Simulation summary

Calculations on a two-dimensional crystal of MoTe4Br (uniaxially strained in-plane by +2%, normal to a shortest lattice vector) with HSE06@PBE yield a computed direct band gap of 1.651 eV. Calculations on the indium vanadium carbide InVC2 (P3m1, trigonal) (under uniaxial strain of -2% in the [0001] direction) with GGA-PBE yield a mean lateral strain ε_lat of 0.471 %.